DFT results

* Fe₂Ta₁₃ (No. 58): r²SCAN incompressibility 199 GPa